PBEsol+DMFT predicts that FeBi2F8 (C2/m, monoclinic) (biaxially strained by +1.5% in the (001) plane) has a calculated band gap of 3.23 eV.